Crystal  Symmetry  Case  Method  Remark  Work function [eV]
CoAlGe  P4/nmm  (100) surface, 7.8 Å film  SOGGA  doubtful: the differences between the cells may be largely numerical noise or rounding  4.75
TaRu2In(110) surface  P4/mmm  9.0 Å film  HLE16  -  4.90
Pd5Cu2Sb(100) surface  I4/mmm  10.1 Å film  HSE06  -  4.59
GaAlGe  -  (110) slab, about 11 Å thick (on the ordered crystal's own axes), with Mg for the outermost Al  HSE06  doubtful: this k-mesh is coarse for a metal  3.66
MnRhP(001) surface  Pnma  10.5 Å film  HSE06  -  4.35
Ba2AgCu(11-20) surface  R3m  4.6 Å film  PBEsol  -  2.69
NiAuSnSb  -  (11-20) slab, about 10 Å thick (on the ordered crystal's own axes)  rev-vdW-DF2  -  4.70
Sc2In3GaN6(100) surface  C2/m  4.8 Å film  r²SCAN+SOC  doubtful  3.98